r²SCAN run on Hf2GeSiO8 (I-4) finished: G = 108 GPa, elastic modulus = 284 GPa
r²SCAN run on hexagonal Zr13Nb3N16 (P-6m2, hexagonal) finished: G = 150 GPa, elastic modulus = 377 GPa
r²SCAN run on InGa15N16 (I-43m) finished: G = 107 GPa, elastic modulus = 271 GPa
r²SCAN run on Na4Al3Ge3O12(OH) (R3c) finished: G = 24 GPa, elastic modulus = 62 GPa
r²SCAN run on trigonal Na4Li3Ag2Mg3Te8 (P3m1, trigonal) finished: G = 11 GPa, elastic modulus = 29 GPa
r²SCAN+rVV10 run on cubic Ca15GeSe6S10 (Im-3m, cubic) finished: G = 41 GPa, elastic modulus = 101 GPa
r²SCAN+rVV10 run on triclinic U2V2O9(SeO4)2 (P-1, triclinic) finished: G = 19 GPa, elastic modulus = 46 GPa
r²SCAN run on rhombohedral Zr5CN4 (R-3m, rhombohedral) finished: G = 174 GPa, elastic modulus = 425 GPa
GGA-PBEsol run on tetragonal La2OsO5 (I4/m, tetragonal) finished: G = 58 GPa, elastic modulus = 154 GPa
r²SCAN run on Ba3LaY8O16 (Pmn21) finished: G = 65 GPa, elastic modulus = 166 GPa
r²SCAN run on monoclinic MnAuBi4 (P2_1/c, monoclinic) finished: G = 19 GPa, elastic modulus = 51 GPa
r²SCAN+rVV10 run on rhombohedral HfSnN2 (R3m, rhombohedral) finished: G = 37 GPa, elastic modulus = 94 GPa
r²SCAN+rVV10 run on orthorhombic ZnGaSnSb3 (Imm2, orthorhombic) finished: G = 28 GPa, elastic modulus = 71 GPa
r²SCAN run on tetragonal SrY11Zn2Se10 (P4/nmm, tetragonal) finished: G = 43 GPa, elastic modulus = 107 GPa
GGA-PBEsol run on monoclinic Pd3Cu21Ag2Au10 (C2/m, monoclinic) finished: G = 47 GPa, elastic modulus = 128 GPa
r²SCAN run on monoclinic Ag11Sb (C2/m, monoclinic) finished: G = 22 GPa, elastic modulus = 61 GPa
r²SCAN run on iron pyrite (FeS2) finished: G = 145 GPa, elastic modulus = 331 GPa [expt.: shear modulus = 125.8 GPa (pyrite, isotropic mean value for mineral), Young's modulus = 299.9 GPa (pyrite)]
GGA-PBEsol run on L21 Au2CuAl finished: G = 29 GPa, elastic modulus = 82 GPa
r²SCAN+rVV10 run on orthorhombic H2SiCO (Cmc2_1, orthorhombic) finished: G = 26 GPa, elastic modulus = 59 GPa
r²SCAN run on trigonal Hf16AgC12S8 (P-3m1, trigonal) finished: G = 60 GPa, elastic modulus = 150 GPa
r²SCAN+rVV10 run on monoclinic Cs2LiMgAsTe (P2_1/m, monoclinic) finished: G = 13 GPa, elastic modulus = 33 GPa
r²SCAN+rVV10 run on orthorhombic Be3TeSe2 (Imm2, orthorhombic) finished: G = 52 GPa, elastic modulus = 125 GPa
r²SCAN+U run on triclinic Na15W4O20 (P-1, triclinic) finished: G = 42 GPa, elastic modulus = 103 GPa
r²SCAN run on tetragonal Hf8Ge3Si5O32 (P-4, tetragonal) finished: G = 113 GPa, elastic modulus = 294 GPa
r²SCAN run on triclinic Y6ZrTe8 (P-1, triclinic) finished: G = 30 GPa, elastic modulus = 75 GPa
r²SCAN+U run on Al3MoO6 (R-3) finished: G = 137 GPa, elastic modulus = 345 GPa
r²SCAN run on tetragonal NaTl (P4/mmm, tetragonal) finished: G = 6 GPa, elastic modulus = 16 GPa
r²SCAN+rVV10 run on Tl2Ta3HS6 (P63/mcm) finished: G = 30 GPa, elastic modulus = 77 GPa
r²SCAN run on trigonal Ti5TaO3 (P31m, trigonal) finished: G = 95 GPa, elastic modulus = 248 GPa
r²SCAN run on triclinic Nb4MoO13 (P1, triclinic) finished: G = 68 GPa, elastic modulus = 179 GPa
r²SCAN+rVV10 run on monoclinic LiTlBa2Mg4W2O8(PO4)4 (C2/m, monoclinic) finished: G = 33 GPa, elastic modulus = 84 GPa
r²SCAN run on rhombohedral Hf2Nb2Ge2C3 (R-3m, rhombohedral) finished: G = 96 GPa, elastic modulus = 247 GPa